Compound  Space group  Case  Functional  Remark  Result
TiN (100), bare  -  reaction Hf(NMe2)4 → C8H23HfN4* + H* (by C-H scission, on the surface's metal atoms; Hf(NMe2)4 = tetrakis(dimethylamido)hafnium) at a full inhibitor layer of acetic acid (bound by AcOH → C2H3O2* + ½ H2; 5.6 per nm²), in-plane cell area 1.78 nm², pressure of the gas 10 Pa  transition-state theory on rev-vdW-DF2//r²SCAN+rVV10  not checked against measurements; from a constrained structure, not a true saddle; with estimated vibrations  log10 of the reactive uptake coefficient at 250 °C -37.9
epitaxial Zr film lattice-matched in plane to bare cubic TaN(100)  -  -  r²SCAN+rVV10  this method missed its lab check on wetting; includes a change of the substrate itself; a soft, vacancy-free slab, unlike the real crystal; the slab's layers can slide, which moves energies by 0.2 eV  ΔE per atom for adding monolayer 3 from unstrained bulk metal -0.18 eV
the reaction IrI2* → IrI* + I* on Ir(111)  -  -  r²SCAN+rVV10//rev-vdW-DF2  this method puts whole depositions too far uphill  reaction energy with each species adsorbed separately -0.10 eV
the sixth transition state in the aqueous cleavage of the Si-N bond of Si(NH2)3-NHSi(CH3)3 (a cluster model of SiCN) by water (helped by H3PO4)  -  3 further explicit waters, etchant at 1 mol/L, associative path; at this point: H transfer  B3LYP-D4/C-PCM  -  Si-N bond distance (bond to the leaving group) 1.849 Å; magnitude of the imaginary wavenumber 257 cm-1
SiH2Cl2* → SiHCl2* + H* on Cl-precovered Co/Si-terminated CoSi(100) (8.5 Cl/nm²)  -  supercell area of 1.17 nm²  harmonic transition-state theory on optB88-vdW//rev-vdW-DF2  the same calculation in rev-vdW-DF2 missed its lab check on clean surfaces' barriers; the surface itself rearranges; getting through the layer probably has a higher barrier  log10 of the unblocked reaction probability per gas-surface encounter at 300 °C (no blocking by the layer) -12.6
hydroxylated monoclinic ZrO2(001) with 7.5 bridging OH/nm²  -  reaction O-H* + Ti(OiPr)4 → O-Ti(OiPr)3* + iPrOH (first ligand exchange), 1.07 nm² supercell  ωB97M-V//r²SCAN+rVV10  r2SCAN+rVV10 missed its lab check on barriers; crowded by its periodic images  activation energy with respect to the adsorbed reactant 0.25 eV; apparent barrier referenced to separated reactants -2.36 eV; Ea,rev (from adsorbed products) 0.02 eV
CCHCHCHCC* → CHCHCHC* + C2* on Al-terminated RuAl(100)  -  -  harmonic transition-state theory on RPBE//rev-vdW-DF2  -  log10(k1/s⁻¹), forward step, T = 200 °C 5.9; log10(k1/s⁻¹), forward step, T = 300 °C 7.3; log10(k1/s⁻¹), forward step, T = 400 °C 8.3; log10 of the site-normalized backward rate constant in s⁻¹ at unit coverages, 300 °C 8.8
an isolated pair of neutral Se and Ag atoms  -  lowest electronic state found, the interaction energy over the bare nuclei's repulsion  scalar-relativistic r²SCAN  not checked against measurements  screening function χ at an internuclear separation of 0.7 Å 0.0232; screening function χ at an internuclear separation of 0.8 Å 0.0164; screening function χ at an internuclear separation of 0.9 Å 0.0114; screening function χ at an internuclear separation of 1 Å 0.00774; screening function χ at an internuclear separation of 1.1 Å 0.00525; screening function χ at an internuclear separation of 1.2 Å 0.00356
Heusler ScNi2Ga  -  after r2SCAN structural relaxation  LAK + Boltzmann transport with a constant mean free path  the same calculation in r2SCAN missed its lab check  apparent charge-carrier density from the modulus of the mean Hall constant at 295 K 5.12 ×10²² cm⁻³; ratio of Hall mobility to mean free path (in nm) at 295 K 1.39 cm² V⁻¹ s⁻¹
low-density amorphous InGaZnO4 (4.75 g/cm³)  -  O atom (bonded to 1 In and 2 Zn; 3.43 Å from the defect) at an O vacancy (charge 0; the missing O was bonded to 1 In, 1 Ga and 1 Zn; nearest metals In at 1.5 Å, Zn at 1.7 Å, Ga at 2.7 Å, Zn at 2.9 Å and Zn at 3.5 Å)  r2SCAN meta-GGA  such values missed their lab check; a learned potential made the glass; includes a lasting rearrangement of the glass; the sign means little, as η is near 1  ¹⁷O NMR quadrupolar coupling parameter C_Q 4.73 MHz; EFG asymmetry parameter η 0.94
Si-doped polar orthorhombic (Pca2_1) HfO2 with Si on 3.12% of the cation sites and uncompensated vacancies on 1.56% of the O sites  -  unstressed, disorder represented by a single Hf31SiO63 quasirandom cell  r²SCAN+rVV10  -  cell volume normalised by the number of cation sites 32.81 Å³; average polar anion displacement relative to the fluorite structure 0.274 Å
ordered Ge0.25Si0.75  P-4m2  manganese atom occupying a germanium lattice site (Mn_{Ge}), chemically ordered alloy  r2SCAN meta-GGA  may be far off, from a poor partition  Q_Bader(Mn), q = +1 0.39 e; Q_Bader(Mn), q = 0 0.44 e; Q_Bader(Mn), q = -1 0.49 e
AlH(CH3)2Cl adsorbed on Al/Ir-terminated IrAl(110)  -  -  RPBE//rev-vdW-DF2  the same calculation in rev-vdW-DF2 missed its lab check; a bond is so stretched that an adsorbate may be little more than its pieces  formation energy relative to Al(s), CH4(g), HCl(g) and H2(g) -1.04 eV
dimerized Si(100)-(2×1) surface saturated with one H atom per dimer atom  -  reaction Si-H* + BuSH → Si-SBu* + H2 (BuSH = butanethiol), surface cell area 1.18 nm²  HSE06-D3(BJ)//r²SCAN+rVV10  r2SCAN+rVV10 missed its lab check on barriers  energy barrier with respect to the adsorbed state 1.72 eV; transition-state energy referenced to the reactants at infinite separation 1.22 eV
cubic Y2O3  Ia-3  molybdenum atom occupying an yttrium lattice site (Mo_{Y}), Wyckoff 8a site, 6-fold coordinated by O, mean neighbour distance 2.28 Å  HSE06 hybrid DFT  less sure for a partly filled d or f shell; the host's gap may be too narrow  (3+/2+) defect level above the top of the valence band 1.83 eV; (3+/2+) defect level below the bottom of the conduction band 3.82 eV; (2+/1+) defect level above the top of the valence band 2.60 eV; (2+/1+) defect level below the bottom of the conduction band 3.06 eV; (1+/0) defect level above the top of the valence band 3.23 eV; (1+/0) defect level below the bottom of the conduction band 2.43 eV
a-Ga-Zn-O (cation ratio Ga:Zn = 1:5)  -  O atom (bonded to 4 Zn at 1.93 to 2.08 Å), no defects, quench #2  HSE06 on r²SCAN geometries  such values missed their lab check; a learned potential made the glass  ¹⁷O NMR quadrupolar coupling parameter C_Q -2.10 MHz
gaseous xenon difluoride (XeF2)  -  Xe atom (bonded to 2 F), free gas-phase molecule  r²SCAN+rVV10  -  bonded Xe–F distance 1.99 Å
gas-phase reaction B(NH2)2(NMe2) → B(NH2)2 + NMe2  -  -  CCSD(T)//PBE0-D3(BJ)  not checked against measurements  bond strength as the dissociation enthalpy at T = 298 K 468.9 kJ/mol
the gas-phase dissociative ionization e⁻ + RhCp(CO)(NMe3) → Rh(CO)(NMe3)⁺ + Cp + 2 e⁻  -  -  B2GP-PLYP-D3(BJ)//ωB97X-D3(BJ)  not checked against measurements; a ground state's spin is unsure  thermodynamic threshold energy at 0 K 10.01 eV
WO3  P21/c  interstitial Si  r2SCAN meta-GGA  -  Q_Bader(Si), q = +4 3.30 e
gas-phase reaction SnH3(iPr) → SnH2 + C3H8  -  -  PBE0-D3(BJ)  -  modulus of the imaginary harmonic frequency of the transition structure 1026 cm-1; internuclear distance of the partially broken Sn-H bond in the activated complex 1.693 Å; internuclear distance of the partially broken Sn-C bond in the activated complex 2.539 Å; forming C-H bond length in the transition state 1.862 Å
sulfur at the Σ9 (114)[1-10] symmetric tilt grain boundary in bcc molybdenum  -  Γ = 1/0.84 atoms/nm²  RPBE  only its sign in r2SCAN was checked against measurements  Rice-Wang change in work of separation per solute atom, solute left in its as-cleaved position (negative if embrittling) -1.50 eV
amorphous oxide with a metal composition of In:Ga:Zn = 1:3:6  -  In atom (bonded to 5 O; to 6 O without the defect; 2.59 Å from the defect) at an O vacancy (charge 0; the missing O was bonded to 2 In, 1 Ga and 1 Zn; nearest metals Zn at 1.8 Å, In at 1.8 Å, Ga at 2.3 Å, In at 2.6 Å and Zn at 3.3 Å)  r2SCAN meta-GGA  not checked against measurements; a learned potential made the glass; it may ionize in a larger cell; with the core hole its sign may differ  initial-state In 1s core-level shift (CLS) from the mean In binding energy in the defect-free film -0.08 eV; ΔEB(In 1s, initial state) with respect to the same site in the defect-free cell 0.24 eV
silicon dangling bond with three silicon neighbors after fluorine addition, close to the interface of HfO2 with Si(001)  -  interface 1 (HfO2 on the upper Si(001) face), 0.6 Å into the Si  HSE06 hybrid DFT  one site in one model; the site was built around H, so may be tight; a lower structure may be missing; not checked against measurements  binding energy of F relative to a free F atom (positive if bound), charge state 0 before and after binding 5.33 eV; dissociation energy to release a free F atom with the Fermi level at midgap of Si (positive if bound) 5.33 eV; dissociation energy to release a free F atom with the Fermi level at the CBM of Si (positive if bound) 5.05 eV
the gas-phase reaction GaMe2(NEtMe) → GaMe(NEtMe) + Me  -  -  r²SCAN-D4//PBE0-D3(BJ)  not checked against measurements  bond strength as the dissociation enthalpy at T = 298 K 294.7 kJ/mol
gaseous NiH  -  name: nickel monohydride  ωB97X-D3(BJ)  -  Ni Hirshfeld charge 0.12 e; H Hirshfeld charge -0.12 e; Hirshfeld Nα − Nβ for the Ni atom 1.01; Hirshfeld Nα − Nβ for the H atom -0.01
ordered Si0.5Ge0.5  F-43m  Si primary knock-on atom (PKA), primary knock-on atom with 4 bonds to germanium, 0 K simulation cell of 144 atoms, launched roughly 3° off [-1-1-1] and 68° from head-on toward a bonded neighbor, launch line passing 2.1 Å from the germanium atom 4.1 Å ahead  r²SCAN molecular dynamics  not checked against measurements  threshold displacement energy for any permanent damage 9.52 eV; TDE for Frenkel pair production (PKA or any other atom) 9.52 eV
the gas-phase dissociation Co(CO)(NO)(PF3)⁻ → Co(CO)(NO)⁻ + PF3  -  -  ωB97M-V//ωB97X-D3(BJ)  not checked against measurements; spin-contaminated  dissociation energy D_0 1.42 eV
the gas-phase reaction GeMe4 → GeMe3 + Me  -  -  PBE0-D3(BJ)  -  bond strength as the dissociation enthalpy at T = 298 K 328.8 kJ/mol; reaction entropy at a temperature of 298 K and a pressure of 1 bar 173 J/(mol K)
ordered Hf0.5Zr0.5O2  Pc  strontium atom occupying a hafnium lattice site (Sr_{Hf}), atomically ordered alloy, global-minimum geometry for each charge state q  HSE06 hybrid DFT  not checked against measurements  relaxation volume ΔV_rel of the 0 charge state 14.9 Å³; dE_f/dε for biaxial strain in the (001) plane, tension positive, q = 0 -195 meV/%; strain derivative of the defect formation energy under uniaxial tension along [100], charge state 0 -80 meV/%
ZrCp(NMe2)3 adsorbed on 4H-SiC(0001), with one H on each top Si atom  -  1.02 intact molecules per nm²  r²SCAN+rVV10  -  net Bader charge of the adsorbate -0.01 e; vacuum-level change caused by the adsorbate -0.09 eV
gaseous tBu⁺  -  singlet, cation of: tert-butyl radical  ωB97X-D3(BJ)  -  shortest C–H bond distance 1.098 Å; maximum C–H bond length 1.115 Å; bond distance R(C-C) 1.464 Å